DFT results

Q: What does r2SCAN give for Ba₂La₇As₃S₆ (I4/mmm)?
A: The V/N is 28.5 Å³/atom.

Q: What does r2SCAN+rVV10 give for NbPdTe₅ (Pmma)?
A: The V/N is 29.3 Å³/atom.

Task: estimate the r2SCAN result for Li₂₉Mg₆Ni₄ (I4/mmm).
Answer: V/N 19.0 Å³/atom

Q: What does r2SCAN give for Co₂CuTe (P3̄m1)?
A: The V/N is 17.5 Å³/atom.